Formula	Symmetry	Case	Functional	Remark	Result
Au2Cu3Al2	-	(001)-oriented film, ~13 Å thick, indexed on the ordered crystal's axes, outermost Al replaced by In	HSE06 hybrid DFT	-	density of states within about 0.2 eV of the Fermi level 0.250 states/eV per atom
(010) Sr2Au2Sb surface	Immm, No. 71	9.9 Å thick layer	r2SCAN meta-GGA	doubtful	density of states within about 0.2 eV of the Fermi level 0.357 states/eV per atom
V3Ru	Fm-3m	(110) surface, 4.2 Å film	HSE06 hybrid DFT	doubtful	density of states within about 0.2 eV of the Fermi level 0.665 states/eV per atom
(010) K2BF6 surface	Cm, No. 8	7.8 Å thick layer	HSE06 hybrid DFT	-	density of states within about 0.2 eV of the Fermi level 0.587 states/eV per atom
Pt6Cu5Al	Cmmm	(010) surface, 11.7 Å film	HSE06 hybrid DFT	-	density of states within about 0.2 eV of the Fermi level 0.275 states/eV per atom
(10-10) Ta2Mn3Si surface	P6_3/mmc, No. 194	4.2 Å thick layer	r2SCAN meta-GGA	-	density of states within about 0.2 eV of the Fermi level 0.819 states/eV per atom; spin polarisation near the Fermi level -24.78 %; largest spin moment on one atom 3.818 μB
YScAg4	P4/mmm, No. 123	-	optB86b-vdW	-	density of states within about 0.2 eV of the Fermi level 0.452 states/eV per atom
ZrIr2In	I4/mmm	-	DFT (PBEsol)	-	density of states within about 0.2 eV of the Fermi level 0.257 states/eV per atom; mean Fermi velocity 8.065 10⁵ m/s; shear modulus (Hill average) 95.04 GPa; Young's modulus (Hill average) 248.6 GPa; elastic constant C11 298.5 GPa; elastic constant C12 160.4 GPa
(10-10) Sc3RuCo2Sn3 surface	P-62m, No. 189	19.2 Å thick layer	DFT (PBEsol)	-	density of states within about 0.2 eV of the Fermi level 0.715 states/eV per atom; spin polarisation near the Fermi level 0.04 %; largest spin moment on one atom 0.299 μB
(10-10) Y3Au5 surface	P-62m, No. 189	6.3 Å thick layer	DFT (PBEsol)	-	density of states within about 0.2 eV of the Fermi level 0.692 states/eV per atom
(110) CaZr4Zn5 surface	P4/mmm, No. 123	4.7 Å thick layer	r2SCAN meta-GGA	-	density of states within about 0.2 eV of the Fermi level 0.983 states/eV per atom
(100) SrPtAuAl5 surface	Imm2, No. 44	4.1 Å thick layer	HSE06 hybrid DFT	doubtful	density of states within about 0.2 eV of the Fermi level 0.434 states/eV per atom
ZrWSi	-	(001) film, about 8 Å thick (on the ordered crystal's own axes)	DFT-LDA	-	density of states within about 0.2 eV of the Fermi level 0.683 states/eV per atom
(100) Sr2SnSb2 surface	P4/mbm, No. 127	16.4 Å thick layer	DFT (PBEsol)	doubtful	density of states within about 0.2 eV of the Fermi level 0.309 states/eV per atom
SmNi2Ge2	I4/mmm, No. 139	-	DFT (PBEsol)	-	density of states within about 0.2 eV of the Fermi level 2.465 states/eV per atom; spin polarisation near the Fermi level 68.86 %; largest spin moment on one atom 5.516 μB
(110) Sc3Ir2Zn surface	P4/mmm, No. 123	4.5 Å thick layer	r2SCAN+SOC	doubtful	density of states within about 0.2 eV of the Fermi level 0.447 states/eV per atom
Au2AgZn	-	(110)-oriented film, ≈10 Å thick, Ag → Cd substitution at the outermost Ag sites	DFT (PBEsol)	doubtful	density of states within about 0.2 eV of the Fermi level 0.329 states/eV per atom
SrAu2Sn2	P2_1/m, No. 11	-	rMGGAC	doubtful	density of states within about 0.2 eV of the Fermi level 0.448 states/eV per atom
BaCu4As2	R-3m	(10-10) surface, 3.6 Å film	DFT (PBEsol)	-	density of states within about 0.2 eV of the Fermi level 0.407 states/eV per atom
(110) Zr2AuB2 surface	Cmmm, No. 65	6.1 Å thick layer	optB88-vdW	-	density of states within about 0.2 eV of the Fermi level 0.648 states/eV per atom
(110) Co5Si surface	P4/mmm, No. 123	7.3 Å thick layer	DFT (PBEsol)	-	density of states within about 0.2 eV of the Fermi level 0.998 states/eV per atom; spin polarisation near the Fermi level -62.68 %; largest spin moment on one atom 1.861 μB
(100) SrCuGaN surface	P4/nmm, No. 129	15.0 Å thick layer	rev-vdW-DF2	-	density of states within about 0.2 eV of the Fermi level 0.328 states/eV per atom
SrPd2Al	P6_3/mmc, No. 194	-	GAM	-	density of states within about 0.2 eV of the Fermi level 0.459 states/eV per atom
(100) TaNi5 surface	C2/m, No. 12	11.4 Å thick layer	HSE06 hybrid DFT	-	density of states within about 0.2 eV of the Fermi level 0.383 states/eV per atom
(110) MgAu2Sn surface	Fm-3m, No. 225	9.5 Å thick layer	r2SCAN+SOC	-	density of states within about 0.2 eV of the Fermi level 0.337 states/eV per atom
Ti5Ru4Al	P4/mmm	(101) surface, 12.0 Å film	HSE06 hybrid DFT	-	density of states within about 0.2 eV of the Fermi level 0.414 states/eV per atom
(10-10) Pd2NiAu surface	R-3m, No. 166	4.8 Å thick layer	HSE06 hybrid DFT	-	density of states within about 0.2 eV of the Fermi level 0.243 states/eV per atom; spin polarisation near the Fermi level -7.94 %; largest spin moment on one atom 1.447 μB
CaRhIrSn2	P4/nmm	-	DFT (PBEsol)	-	density of states within about 0.2 eV of the Fermi level 0.524 states/eV per atom
(110) HfTiMoNi surface	P4mm, No. 99	4.5 Å thick layer	r2SCAN meta-GGA	doubtful	density of states within about 0.2 eV of the Fermi level 1.096 states/eV per atom
Mg2Pd4In3	P-3m1	(11-20) surface, 9.1 Å film	DFT (PBEsol)	-	density of states within about 0.2 eV of the Fermi level 0.404 states/eV per atom
MnNi5	P-62m	-	r2SCAN meta-GGA	-	density of states within about 0.2 eV of the Fermi level 0.968 states/eV per atom; spin polarisation near the Fermi level -68.62 %; largest spin moment on one atom 3.612 μB
SrNiCu2Ga4	R-3m	(10-10) surface, 5.9 Å film	DFT-LDA	-	density of states within about 0.2 eV of the Fermi level 0.420 states/eV per atom